Simulation summary

[PBEsol on r2SCAN geometries] surface obtained by adding 5.1 HBr units per nm² to clean Si(100) with p(2×2) dimer buckling, recoil ejection of Br from the surface, kick along the outward normal to the Br atom, which has 1 Br-Si bond to the surface and is outermost, 1.18 nm² cell at 0 K (remark: the same calculation in r2SCAN missed its lab check on differences between elements' cohesive energies): vertical dissociation energy for removing a neutral bromine atom at fixed geometry = 3.90 eV